First-principles data

PBE0-D3(BJ)//ωB97X-D3(BJ) gives the gas-phase dissociative ionization e⁻ + ZrHCl3 → ZrHCl2⁺ + Cl + 2 e⁻ (remark: not checked against measurements) a thermochemical threshold energy at 0 K of 12.66 eV.
r2SCAN+rVV10 gives the etch step (*N)3Si(NH2) + HCl(g) → (*N)3SiCl + NH3(g) (HCl replacing NH2) on a-Si3N4 surface model with 4.3 NH2 sites and 4.3 NH sites per nm² (reaction site: Si, initial bonds to N: 1.72, 1.75, 1.77 and 1.77 Å, bond broken: 1.72 Å, cell area: 1.16 nm²) (remark: its edge-sharing tetrahedra may be unusually reactive; one patch of a glass that a learned potential made; one site of one small amorphous model; the surface is metastable, as it has a lower form) a highest occupied level of the slab (after the step, with any gaseous product gone, relative to vacuum) of -4.81 eV, a lowest unoccupied level of the slab (after the step, with any gaseous product gone, relative to vacuum) of -0.95 eV and a change in the cell's outward dipole (after the step, with any gaseous product gone, from the surface before the step) of -0.20 e Å.
HSE06 ΔSCF on r2SCAN+rVV10 geometries gives a Cl atom (bonded to B, and to Ga of the surface) of intact adsorbed BCl3 on clean amorphous InGaZnO4 (coverage = 0.86/nm2) (remark: its lab check passed, but had no case like this; one small patch, and a learned potential made the glass; partly dissociated, with a bond stretched by over 18%; at best metastable, as a reacted form is lower) a core-level Cl 2p3/2 binding energy (from the vacuum level of the adsorbate-free surface, calibrated to one measured line) of 205.30 eV.
optB88-vdW on rev-vdW-DF2 geometries gives an ordered monolayer of the thiol C12H10S (R-SH → RS* + ½ H2, R = biphenyl-4-yl) on bare Cu(111) surface (3.64 molecules/nm², 1 per cell) (remark: not checked against measurements; without the metal adatoms that real thiolates bind) a reaction energy per molecule (from the uncoated surface and the gas, negative if favourable) of -1.98 eV.
HSE06 predicts that the Ba(Ga) defect in zinc-blende GaAs (#216) (chemical potentials referenced to the elemental phases) (remark: not checked against measurements) has a formation energy with Fermi level in mid gap of 1.89 eV, a most stable charge with Fermi level in mid gap of -1 e, a formation energy with Fermi level at valence band top (charge 0) of 1.96 eV and a formation energy with Fermi level at valence band top (charge -1) of 2.57 eV.
LAK ΔSCF on r2SCAN geometries gives a Ga atom (with a share of the trapped electrons; neighbours O at 1.86, 1.91 and 1.91 Å; nearest metal Ga at 2.57 Å; 1.65 Å from the defect) at an O vacancy (charge 0; the missing O was bonded to 2 Ga and 1 Zn; nearest metals Ga at 1.4 Å, Ga at 1.7 Å, Zn at 2.0 Å, Zn at 3.0 Å and In at 3.2 Å) in amorphous In-Ga-Zn-O (In:Ga:Zn = 2:1:2) (remark: not checked against measurements; a learned potential made the glass) a core-level Ga 2p binding-energy shift (relative to its element's mean in the defect-free film) of -0.39 eV.
r2SCAN+rVV10 predicts that the etch step (*O)3Si(OH) + HF(g) + MeOH(g) → (*O)3SiF + CH3OH(g) + H2O(g) (HF replacing OH, with MeOH as the proton's relay) on a-SiO2 surface, OH coverage 4.1 nm⁻² (four-coordinate silicon site, initial bond distances to oxygen 1.59, 1.61, 1.64 and 1.65 Å, 1.45 nm² cell) (remark: not checked against measurements; one patch of a glass that a learned potential made; one site of one small amorphous model; the surface is metastable, as it has a lower form) has a co-adsorption energy of both molecules before reaction (negative if bound) of -1.54 eV, a reaction energy (from the separated reactants to the separated products) of -0.10 eV, a reaction energy (from the separated reactants to the separated products, at the best site found) of -0.30 eV and a reaction energy (from the separated reactants to the adsorbed products, before desorption) of -1.00 eV.
r2SCAN+rVV10 predicts that the etch step SF6(g) → 3 F (each on 1 Si) + SF3 (on 1 Si) (SF6 breaking its S-F bond) on bare Si(100), with buckled dimers (p(2×2)) (1.18 nm² cell) (remark: not checked against measurements) has an activation barrier (from the adsorbed state) of 0.42 eV, a transition-state energy (relative to the separated reactants) of 0.16 eV, a reverse barrier of 8.53 eV and an overall barrier (largest rise from any state to a later one) of 0.42 eV.
r2SCAN ΔSCF on r2SCAN+rVV10 geometries predicts that an N atom (in N2; bonded to N) of reacted N2O (split into N2 (on Ir) and O (on Ir)) on clean Ir(111) surface (coverage = 0.98/nm2) (remark: not checked against measurements; other products may be lower) has a core-level N 1s binding-energy shift (relative to N bonded to N in gaseous N2O, after adding the adsorbate-free surface's work function) of -4.00 eV, an initial-state part of the N 1s shift (relative to N bonded to N in gaseous N2O, after adding the adsorbate-free surface's work function) of 0.70 eV and a final-state (screening) part of the N 1s shift (relative to N bonded to N in gaseous N2O, after adding the adsorbate-free surface's work function) of -4.70 eV.
PBEsol predicts that pseudomorphic Ni on clean TiN(100) (remark: the same calculation in r2SCAN+rVV10 missed its lab check on wetting) has an energy per atom to add monolayer 1 from the unstrained bulk metal (negative if it wets) of 1.17 eV, an energy per atom to add monolayer 2 from the unstrained bulk metal of 0.01 eV, an energy per atom to add monolayer 3 from the unstrained bulk metal of 0.00 eV, a change in surface energy from the first monolayer, against the bulk metal of 2.10 J/m² and a binding energy per atom of the first monolayer against free atoms (positive if bound) of 4.29 eV.
r²SCAN predicts that the P(Ge) defect in alpha-Ge (at the measured lattice, charge +1, Td symmetry, atom: the defect's P, with 4 Ge as neighbours) has a single-atom (Einstein) wavenumber (stiffest axis, with all other atoms held) of 308 cm-1, a single-atom (Einstein) wavenumber (middle axis, with all other atoms held) of 308 cm-1 and a single-atom (Einstein) wavenumber (softest axis, with all other atoms held) of 308 cm-1.
scalar-relativistic r2SCAN predicts that an isolated pair of neutral C and P atoms (lowest electronic state found, classical scattering by the repulsive part of the potential, by centre-of-mass energy) (remark: not checked against measurements) has a momentum-transfer cross section (at 100 eV) of 1.92 Å², a momentum-transfer cross section (at 300 eV) of 0.952 Å², a momentum-transfer cross section (at 1000 eV) of 0.391 Å² and a momentum-transfer cross section (at 3000 eV) of 0.145 Å².
DLPNO-CCSD(T)/CBS//B3LYP-D4 plus ωB97M-V/SMD solvation predicts that the aqueous oxidation of the Si-H bond of SiH2(SiH3)-H (a cluster model of silicon) by peracetic acid (3 further explicit waters, etchant at 1 mol/L, multistep oxidation) (remark: this method missed its lab check) has a Gibbs energy of the reactant complex relative to the separated reactants (25 °C) of 27.3 kJ/mol, a Gibbs energy of the first transition state relative to the separated reactants (Si-O forms, 25 °C) of 132.9 kJ/mol, a Gibbs energy of the intermediate relative to the separated reactants (adduct, 25 °C) of 114.4 kJ/mol, a Gibbs energy of the second transition state relative to the separated reactants (H-O forms, Si-H breaks, O-O breaks and H transfer, 25 °C) of 145.8 kJ/mol and a Gibbs energy of the product complex relative to the separated reactants (25 °C) of -398.4 kJ/mol.
ωB97M-V//ωB97X-D3(BJ) gives the gas-phase dissociation MoCl(NMe2)⁻ → MoCl + NMe2⁻ (remark: not checked against measurements; a ground state's spin is unsure) a dissociation energy at 0 K of 3.52 eV.
rev-vdW-DF2 predicts that atomic Si adsorbed on Si-terminated tetragonal MoSi2(112) precovered with 4.8 Si per nm² (1.24 nm² of surface per periodic cell) (remark: this method missed its lab check on clean surfaces; an adsorbed state may be short-lived) has a formation energy (against SiH4(g) and H2(g)) of -0.22 eV and a change in adsorption energy from the clean surface (positive if weaker) of -0.03 eV.
RPBE on r2SCAN geometries gives one impact of a neutral 5 eV O atom on bare monoclinic HfO2(-111) (incident along the normal, on a line that passes 0.80 Å from O 1.2 Å below the top and 1.59 Å from Hf 1.2 Å below the top, slab at 0 K) (remark: not checked against measurements; one trajectory, not a mean) a lasting energy change (of the relaxed slab holding the O and whatever left it, at rest, over the untouched slab and the free projectile) of -2.07 eV.
LDA predicts that rutile TiO2 with 1 Hf for Ti in 8 formula units ((110) film clamped to the lattice of SnO2, space group Cm, the ideal rutile cell's axes a ≤ b, single domain at 0 K and fixed strain) (remark: the same calculation in r2SCAN+rVV10 missed its lab check; functionals give different space groups; for one orientation of the dopants; the cell is polar, so this may be a frozen ferroelectric's response; undoped rutile TiO2 comes out much too soft) has a lowest principal static permittivity of 65.6, a middle principal static permittivity of 90.1 and a highest principal static permittivity of 215.
BEEF-vdW on rev-vdW-DF2 geometries gives an ordered monolayer of the amine C4H11N (R-NH2 → RNH2*, R = butyl) on bare monoclinic ZrO2(-111) (remark: not checked against measurements; a small difference, which magnifies errors) a reaction energy per added molecule (on going from 2.25 to 4.51 per nm², negative if favourable) of -0.7 eV.
r²SCAN predicts that V_O with 2 added H near the a-Al2O3/a-InGaZn4O7 interface (2.2 Å into the a-InGaZn4O7 from interface 1) (remark: one site in one model; a lower structure may be missing; the passivant doesn't stay bonded at the defect; includes a wider rearrangement of the stack; not checked against measurements) has a binding energy (positive if bound) relative to 2 free H atoms (Fermi level at the VBM of amorphous InGaZn4O7) of 7.70 eV and a binding energy (positive if bound) relative to 2 free H atoms (Fermi level at mid-gap of amorphous InGaZn4O7) of 6.38 eV.
ωB97M-V//ωB97X-D3(BJ) predicts that the gas-phase ion-pair formation e⁻ + RhHCl2 → RhCl2⁺ + H⁻ + e⁻ (remark: not checked against measurements; a ground state's spin is unsure) has a thermochemical threshold energy at 0 K of 11.82 eV.
rev-vdW-DF2//r2SCAN+rVV10 predicts that the reaction O-H* + SiMe3(NMe2) → O-SiMe3* + HNMe2 (first ligand exchange) on AlN(10-10) with Al-OH and N-H surface groups, one on each top Al and N atom (cell cross-section 0.93 nm² parallel to the surface) (remark: not checked against measurements) has an adsorption energy before reaction (negative if bound) of -0.66 eV, a reaction energy (from the separated reactants to the separated products) of -0.83 eV, a reaction energy (from the separated reactants to the adsorbed products, before desorption) of -1.06 eV and a desorption energy of the gaseous product of 0.23 eV.
ωB97M-V/C-PCM//B3LYP-D4 gives the aqueous cleavage of the Si-N bond of Si(SiH3)(NH2)2-NHSiH3 (a cluster model of silicon-rich nitride) by water (3 further explicit waters, in pure water, associative path) (remark: this method missed its lab check; ωB97M-V's Si-N barriers are far below those from measured etch rates) a Gibbs energy barrier at 25 °C (largest rise from the reactants or any minimum reached first) of 76.8 kJ/mol and a log10 of the Eyring rate per bond in s⁻¹ (25 °C, in pure water) of -0.7.
PBE0-D3(BJ)/SMD//B3LYP-D4 gives the aqueous cleavage of the Si-Ge bond of Si(OSiH3)2(GeH3)-GeH3 (a cluster model of SiGe under its native oxide) by HF (3 additional explicit H₂O, etchant at 1 mol L⁻¹, associative reaction path) (remark: this method missed its lab check; ωB97M-V's barriers for Ge and SiGe are far above those from measured etch rates) a Gibbs energy barrier at 25 °C (largest rise from the reactants or any minimum reached first) of 68.0 kJ/mol and a log10 of the Eyring rate per bond in s⁻¹ (25 °C, 1 mol/L of etchant) of 0.9.
ωB97M-V//ωB97X-D3(BJ) predicts that the gas-phase dissociative ionization e⁻ + Ti(MeCp)Br3 → Ti(MeCp)Br2 + Br⁺ + 2 e⁻ (remark: not checked against measurements; far from the other functionals) has a thermochemical threshold energy at 0 K of 14.39 eV.
harmonic transition-state theory on rev-vdW-DF2 gives the reaction CH3N(C)CCHN(CH2)CH2* → CH2N(CH2)CHC* + CH3NC* on Ni-terminated δ-Ni2Si(100) (axes b < a < c) (remark: this method missed its lab check on barriers) a log10 of the forward rate constant in s⁻¹ (200 °C) of 3.2, a log10 of the forward rate constant in s⁻¹ (300 °C) of 5.1, a log10 of the forward rate constant in s⁻¹ (400 °C) of 6.4 and a log10 of the backward rate constant in s⁻¹ (300 °C, per site at unit coverages) of 2.3.
r2SCAN+rVV10 on r2SCAN geometries predicts that an interstitial Cu impurity in hydrogenated silicon carbonitride dielectric (amorphous SiCN:H, [H] = 21 at.%) (charge state q = +2, electron chemical potential at midgap, average over the cells' most stable sites) (remark: not checked against measurements; the glass is a bond-switching model; the guest binds to a flaw of the glass in some cells; an electronic state is unsure; the glass settled further in some cells) has a solution energy (against bulk Cu) of 3.17 eV and a solution energy (against a free Cu atom) of -0.96 eV.
RPBE ΔSCF on r2SCAN+rVV10 geometries gives a surface Rh atom (bonded to 9 Rh, and to Cl and Al of the adsorbate; 0.1 Å above the adsorbate-free surface's top heavy atom) beside the adsorbed product of the step AlCl3 → AlCl2* + Cl* on bare Rh(111) (coverage 1.01 per nm²) (remark: its lab check passed, but had no case like this; the product may have lower forms) a core-level Rh 3d5/2 binding energy (from the Fermi level, calibrated to one measured line) of 307.00 eV and a core-level Rh 3d5/2 binding-energy shift (relative to the substrate's own line) of -0.22 eV.
r2SCAN+rVV10 predicts that polar orthorhombic (Pca21) HfO2 with La on 6.25% of the cation sites and F on 3.12% of the anion sites (stress-free, one quasi-random Hf30La2O62F2 cell, single domain, axis 1 the long one and 3 along the polarization as counted from fluorite) (remark: not checked against measurements) has a piezoelectric constant d33 of -2.4 pm/V, a piezoelectric constant d31 of -3.4 pm/V, a piezoelectric constant d32 of -1.2 pm/V, a piezoelectric constant d15 of -3.0 pm/V, a piezoelectric constant d24 of 7.5 pm/V and a piezoelectric constant d33,f of a clamped film (along c) of -3.81 pm/V.
r2SCAN with spin–orbit coupling gives RuScSi (#62) (r2SCAN-optimized geometry with lattice parameters b < a < c) a mean Fermi velocity of 2.86 ×10⁵ m/s.
ωB97X-D3(BJ) predicts that gaseous WF5(OtBu)⁻ (doublet, anion of: (tert-butoxo)pentafluorotungsten) has a largest F-W-O angle of 175 degrees.
LDA gives monoclinic (P21/c) HfO2 with Pb on 6.25% of the cation sites and compensating vacancies on 3.12% of the O sites (stress-free, one quasi-random Hf30Pb2O62 cell) a mean static permittivity (at fixed strain) of 18.6, a lowest principal static permittivity (at fixed strain) of 15.9, a middle principal static permittivity (at fixed strain) of 19.1 and a highest principal static permittivity (at fixed strain) of 20.8.
transition-state theory on r2SCAN+rVV10 predicts that bis(tert-butylimido)bis(dimethylamido)molybdenum adsorbed on a full inhibitor layer of bis(dimethylamino)dimethylsilane (bound by SiMe2(NMe2)2 → SiC6H17N2* + ½ H2; 2.0 per nm²) on clean Mo(110) surface (cell footprint 1.54 nm²) (remark: not checked against measurements; with estimated vibrations) has a log10 of the rate constant of molecular desorption in s⁻¹ (150 °C) of 11.9.